{"compound": "AlH(CH3)2F* on Al/Ir-terminated IrAl(110)", "method": "rev-vdW-DF2", "remark": "a bond is so stretched that an adsorbate may be little more than its pieces; some starts fell apart, so it may be short-lived", "closest Al(ads)–Ir(surf) contact [Å]": 2.55, "shortest bond from adsorbate Al to surface Al [Å]": 2.79, "closest C(ads)–Ir(surf) contact [Å]": 2.25, "closest F(ads)–Al(surf) contact [Å]": 1.91, "closest H(ads)–Ir(surf) contact [Å]": 1.64, "maximum Al-C bond length within the adsorbate [Å]": 2.33}